Simulation summary

Calculations on the etch step (*O)2(*S)SiF + H(g) → (*O)2SiHF + *S• (H• breaking the Si-S back bond, from the Si side; S in place of one of the site's O neighbours) on (101)-oriented α-cristobalite SiO₂ with 4.9 single surface silanol groups per square nanometer (1.63 nm² cell) with r2SCAN+rVV10 (remark: charges from the smooth valence density) yield a Bader charge of the reacting Si atom at the transition state of 3.06 e, a Bader charge of the reacting S atom at the transition state of -0.83 e and a Bader charge of the reacting H atom at the transition state of -0.47 e.